[r2SCAN+SOC] Sn2Pt (P2_1/c), (100) face, 12.1 Å thin film: E_vac − E_F = 4.34 eV
[LDA] In7FeSe8 (Pm), middle pair (remark: doubtful: the moment doesn't fit the electron count, so bands are partly filled on this k-mesh): net spin magnetic moment per cell = 7.534 μ_B, highest spin moment of any atom = 3.037 μ_B